formula & space group & functional & density of states within about 0.2 eV of the Fermi level [states/eV per atom] & spin polarisation near the Fermi level [%] & largest spin moment on one atom [μB] \\
\hline
Nb2Co4Al3 & P-3m1 & DFT-LDA & 0.941 & -3.43 & 0.512 \\